## β-Si₃N₄(0001) surface with 6.0 NH₂/nm² and 6.0 NH/nm², reaction Al-N-H* + BCl3 → Al-N-BCl2* + HCl (next cycle's ligand exchange; following N-H* + AlMe3 → N-AlMe2* + CH4 and then N-AlMe2* + NH3 → N-AlMe(NH2)* + CH4 and then N-AlMe(NH2)* + NH3 → N-Al(NH2)2* + CH4; the grafted Al is bonded to one N and two NH2 of the surface), 1.50 nm² cell
r2SCAN+rVV10 results
d(B–N) of the new bond in the product: 1.37 Å